Computed values

Crystal, System, Method, Remark, Result
gaseous CFClBr2, name: dibromochlorofluoromethane, B2GP-PLYP-D3(BJ)//ωB97X-D3(BJ), -, vertical ionization energy 10.67 eV
gaseous SnCl4(thf), name: tetrachloro(tetrahydrofuran)tin, r²SCAN-D4//ωB97X-D3(BJ), not checked against measurements, vertical ionization energy 9.81 eV; adiabatic ionisation potential (AIP) for forming the cation as weakly bound fragments 9.10 eV; vertical first electron affinity 0.96 eV; adiabatic electron affinity (optimised anion fragmented but still loosely held together) 2.32 eV; vertical detachment energy of the anion (weakly bound fragments) 3.84 eV